Simulation summary

According to PET-OMat-S (machine-learned potential), Bi substituting for Hf in HfGeO4 (C2/c) (1 in 4) has a substitutional energy of 8.3 eV.
At the PET-MAD-S 1.6 (machine-learned potential) level, neutral Au(i) in Nb-Au-Ag compound NbAu2Ag (Cm) (relative to the pure elements, supercell of 36 atoms) shows an E_f of 2.5 eV.
At the GGA-PBEsol level, gadolinium yttrium copper oxide (GdY3Cu2O8) (Amm2) shows a crystallographic density Dx of 6.616 g/cm³, a mean nearest-neighbour distance of 2.095 angstrom, a cell length a of 5.416 angstrom, a cell parameter along the b axis of 5.416 angstrom, a unit cell dimension c of 11.62 angstrom and an average distance d_avg from Gd to the 4 nearest atoms of 2.251 angstrom.
At the LDA level, Ga(Al) (site 2 of 2) in Ag-Cu-Al compound Ag3CuAl2 (P3m1) (1 out of 8) shows a density of states within about 0.4 eV of the Fermi energy of 0.291 states/eV per atom.
According to r2SCAN+rVV10, a (110) slab of Pb7S2Se2Te3 (P-1) (film 8.5 angstroms in thickness) has a CBM depth below vacuum of 3.8 eV.
At the HISS level, Ca2Au4SO7 (P1) (close pair) (remark: doubtful: it includes the strain energy of another functional's geometry) shows a pair interaction energy (negative = attractive) of -0.510 eV.
At the r²SCAN level, neutral Nb(V) in niobium vanadium phosphide (NbVP) (P31m) (relative to the pure elements, supercell of 27 atoms) shows an E_f of 0.7 eV.
At the GGA-PBEsol level, CdGaAsS (R3m) shows a lowest zone-center optical phonon frequency (negative if imaginary) of 49.72 cm⁻¹.
According to HISS, a (110) slab of barium zinc germanide (Ba3Zn4Ge2) (C2/m) (film 16.5 angstroms in thickness) (remark: doubtful: it includes the strain energy of another functional's geometry) has a surface energy σ of 0.8 J m-2.
According to r²SCAN, the (11-20) surface of Cd5STe4 (R3m) (9.0 Å film) has a CBM depth below vacuum of 3.9 eV.
According to GGA-PBEsol, neutral Nb(Y) in Y-Nb-Sn compound YNbSn (P4/nmm) (supercell of 24 atoms) has a density of states within about 0.4 eV of the Fermi energy of 0.793 states/eV per atom.
At the BEEF-vdW level, Cd(Au) in Sc-Ni-Au compound Sc3NiAu2 (P4/mmm) (1 out of 8) (remark: doubtful: it includes the strain energy of another functional's geometry) shows a substitutional energy of 1.1 eV.
According to PET-OMat-S+D3(BJ) (machine-learned potential), TiSn3S3Se5 (Pm) has a lowest zone-center optical phonon frequency (negative if imaginary) of 51.34 cm⁻¹.
According to GGA-PBEsol, Hf(Zr) (site 1 of 3) in zirconium niobium carbide (Zr6NbC7) (R-3m) (1 out of 18) has a substitutional energy of -0.1 eV.
At the r²SCAN level, H(O) (site 1 of 4) in strontium aluminum oxide (SrAl4O7) (C2/c) (1 out of 28) shows a substitutional energy of 7.7 eV.
According to SevenNet-l3i5 (machine-learned potential), a (100) slab of cesium copper selenide (CsCu5Se3) (Pmma) (film 14.9 angstroms in thickness) has a surface energy σ of 0.3 J m-2.
At the TM level, rubidium potassium platinum telluride (RbKPtTe2) (Imm2) (remark: doubtful) shows a hole conductivity effective mass (directional harmonic mean) of 1.562 mₑ.
According to r²SCAN, Nb(Zr) (site 2 of 2) in zirconium molybdenum nitride (ZrMoN2) (R-3) (1 out of 12) has a density of states within about 0.4 eV of the Fermi energy of 0.313 states/eV per atom.
According to MACE-MPA-0 (machine-learned potential), As(Al) in L10 MnAl (1 out of 16) (remark: doubtful: it relaxed to a cell whose proportions differ from the given one's by over 8%) has a substitutional energy of 0.7 eV.
At the HSE06+D3 level, a 2D slab of magnesium aluminum selenide (Mg2Al2Se5) (P-3m1) (1L) shows a calculated energy gap of 2.3 eV.
At the HSE03 level, a 2D slab of hafnium tantalum selenide (HfTaSe) (P4/nmm) (3-layer stack) shows a density of states within about 0.2 eV of the Fermi energy of 0.495 states/eV per atom.
According to rVV10, As(Te) (next to 2 Sb and 1 Sc) in ScSbSe2Te (P1) (1 out of 6) has a substitutional energy of 0.8 eV.
According to PBEsol+DMFT, the Sc-Rh-Ga compound Sc2Rh3Ga (P-3m1) has a calculated energy gap of 0.0 eV.
According to HSE06, PdTl6 (P4/mmm) has a volume of 28 A^3/atom.